ordered Cd0.2Zn0.8Te0.8Se0.2 (space group Imm2, no. 44); r2SCAN+rVV10; bulk modulus K: 53 GPa
AlYGe (space group Cmcm, no. 63); r2SCAN; bulk modulus K: 88 GPa
V3W4Mo4 (space group C2/m); r2SCAN; bulk modulus K: 271 GPa
Mn21O40 (space group P1, no. 1); r2SCAN+U; bulk modulus K: 115 GPa
Ga2FeHf6 (space group P-62m, no. 189); PBEsol; bulk modulus K: 128 GPa
Mn2Ge (space group P63/mmc, no. 194); r2SCAN; bulk modulus K: 87 GPa
Mo5Sb4 (space group I4/m, no. 87); r2SCAN+rVV10; bulk modulus K: 126 GPa
HfNi2Sb (space group P63/mmc, no. 194); PBEsol; bulk modulus K: 169 GPa
CaRuSi2 (space group P21/m); r2SCAN; bulk modulus K: 116 GPa
Pr3InO (space group Pm-3m); r2SCAN; bulk modulus K: 77 GPa
orthorhombic perovskite ScYO3; r2SCAN+rVV10; bulk modulus K: 183 GPa
Mg24Zn7MoTe32 (space group P-42m); r2SCAN+rVV10; bulk modulus K: 41 GPa
VNi8Zn7O16 (space group R-3m, no. 166); r2SCAN+U; bulk modulus K: 202 GPa
Zr4CoCu (space group P4/mcc); r2SCAN; bulk modulus K: 113 GPa
Sn2RuCa (space group Cmcm, no. 63); r2SCAN; bulk modulus K: 77 GPa
SnBrCl (space group Pnma, no. 62); r2SCAN+rVV10; bulk modulus K: 18 GPa
BeFeB (space group Pnma, no. 62); r2SCAN; bulk modulus K: 172 GPa
Be2Nb5Sb (space group I4/mcm, no. 140); r2SCAN+rVV10; bulk modulus K: 175 GPa
cubic AlP; r2SCAN; bulk modulus K: 90 GPa [experiment: bulk modulus = 95 GPa]
Ir2NiLa2 (space group Cmce, no. 64); r2SCAN; bulk modulus K: 121 GPa
Ni2CoSc8 (space group C2/m, no. 12); r2SCAN; bulk modulus K: 73 GPa
LiCa4Ag3 (space group Pmm2); PBEsol; bulk modulus K: 33 GPa
AlVMn2 (space group Fm-3m, no. 225); r2SCAN; bulk modulus K: 106 GPa
Al2Ni3Ca (space group Cmmm, no. 65); r2SCAN; bulk modulus K: 116 GPa
Bi4As2Se3 (space group P-3m1, no. 164); r2SCAN; bulk modulus K: 31 GPa
Sb4Te2S (space group R-3m); r2SCAN+D4; bulk modulus K: 28 GPa
Zr6CO2 (space group P-31m, no. 162); r2SCAN+rVV10; bulk modulus K: 169 GPa
NaMg(SO4)F (space group C2/c); r2SCAN; bulk modulus K: 67 GPa
ZnCu3Sr3 (space group Cmcm, no. 63); r2SCAN; bulk modulus K: 38 GPa
Cu4La (space group I-4m2, no. 119); r2SCAN; bulk modulus K: 94 GPa
FeHf2Si2 (space group C2/m, no. 12); r2SCAN+rVV10; bulk modulus K: 157 GPa
Ru2PrB (space group Pnma, no. 62); r2SCAN; bulk modulus K: 154 GPa